Compound; Space group; Theory; Result
C₁₁H₁₀Cl₂CuIN₂S₂; P1̄; HSE06; theoretical band gap 2.86 eV
Ba₂PdPt₄In₃; P4̄m2; r²SCAN; "interband ε2 (3 eV) 8.3; interband ε2 (5 eV) 4.8"
Na6InBr8; Fm-3m; r²SCAN+rVV10; mean electron mass 1.00 electron masses
Sc₆Mg₂N; Fm3̄m; r²SCAN; "plasma frequency 1.81 eV; rms Fermi velocity 2.00 ×10⁵ m/s; resistivity times mean free path 31.6 ×10⁻¹⁶ Ω m²"
K₂OsO₂(OH)₄; I4/mmm; r²SCAN + spin-orbit coupling; r2SCAN gap with the coupling 0.52 eV
Ta₂VPd₉; P4/mmm; r²SCAN; theoretical band gap with spin-orbit coupling 0.00 eV
La2PdCu3Sb4; P-4m2; r²SCAN; "electrons per atom (filled shells, Cu 3d) 9.8; band centre from the Fermi level (filled shells, Cu 3d) -3.56 eV; electrons per atom (filled shells, Sb 5s) 1.6; band centre from the Fermi level (filled shells, Sb 5s) -9.95 eV; electrons per atom (filled shells, Sb 5p) 3.7; band centre from the Fermi level (filled shells, Sb 5p) -3.63 eV"
CsAgC₂; P4₂/mmc; r²SCAN shifted to the HSE06 gap; "refractive index at long wavelengths 1.80; electronic permittivity 3.25; refractive index at 589 nm 1.87; birefringence at long wavelengths 0.181; birefringence at 589 nm 0.218; Abbe number 15"